DFT results

* gas-phase dissociative ionization e⁻ + NEtMe2 → CH3N(CH2)CH2CH3 + H⁺ + 2 e⁻, parent molecule: ethyldimethylamine: ωB97M-V//ωB97X-D3(BJ) thermodynamic energy threshold E_thr at 0 K 17.32 eV
* gas-phase ion-pair formation e⁻ + SiMe3(O2CH) → SiMe3⁺ + O2CH⁻ + e⁻: CCSD(T)//ωB97X-D3(BJ) (remark: not checked against measurements) thermodynamic energy threshold E_thr at 0 K 8.20 eV
* gas-phase ion-pair formation e⁻ + BCl(OtBu) → BCl⁻ + OtBu⁺ (rearranged) + e⁻: B2GP-PLYP-D3(BJ)//ωB97X-D3(BJ) (remark: not checked against measurements) thermodynamic energy threshold E_thr at 0 K 10.24 eV
* SiH3O + O⁺ + 2e⁻ channel in the electron ionization of gas-phase SiH3OO, parent molecule: silylperoxyl radical: ωB97M-V//ωB97X-D3(BJ) (remark: not checked against measurements; unsure, as CCSD(T) disagrees) thermodynamic energy threshold E_thr at 0 K 16.48 eV
* dissociative electron capture by gaseous Ni(CO)(N2) to form the Ni(CO)⁻ anion and neutral N2: CCSD(T)//ωB97X-D3(BJ) (remark: not checked against measurements; some of this molecule's thresholds have a large triples correction) thermodynamic energy threshold E_thr at 0 K 0.47 eV
* gas-phase dissociative ionization e⁻ + SiMe3Br → SiMe2Br + CH3⁺ + 2 e⁻: r²SCAN-D4//ωB97X-D3(BJ) (remark: not checked against measurements) thermodynamic energy threshold E_thr at 0 K 13.75 eV
* gas-phase dissociative ionization e⁻ + HfCpMe3 → HfCpMe2 + CH3⁺ + 2 e⁻: r²SCAN-D4//ωB97X-D3(BJ) (remark: not checked against measurements) thermodynamic energy threshold E_thr at 0 K 13.32 eV
* the gas-phase ion-pair formation e⁻ + 4-MeC6H4NH2 → C7H8N⁺ (SMILES Cc1ccc([NH])cc1) + H⁻ + e⁻, parent molecule: 4-methylaniline: PBE0-D3(BJ)//ωB97X-D3(BJ) (remark: not checked against measurements) thermodynamic energy threshold E_thr at 0 K 10.80 eV
* gas-phase dissociative ionization e⁻ + Se(tBu)Cl → SeCl⁺ + tBu + 2 e⁻: ωB97M-V//ωB97X-D3(BJ) (remark: not checked against measurements) thermodynamic energy threshold E_thr at 0 K 11.84 eV
* gas-phase dissociative electron attachment e⁻ + PMe2(SMe) → PMe2⁻ + SMe: PBE0-D3(BJ)//ωB97X-D3(BJ) (remark: not checked against measurements) thermodynamic energy threshold E_thr at 0 K 2.33 eV
* TaCl4(OH2) + Cl⁺ + 2e⁻ channel in the electron ionization of gas-phase TaCl5(OH2): r²SCAN-D4//ωB97X-D3(BJ) (remark: not checked against measurements) thermodynamic energy threshold E_thr at 0 K 16.89 eV
* electron ionization of gaseous FeI(CO)2 with neutral loss of FeI(CO) to leave CO⁺ and 2 free electrons: CCSD(T)//ωB97X-D3(BJ) (remark: not checked against measurements) thermodynamic energy threshold E_thr at 0 K 14.74 eV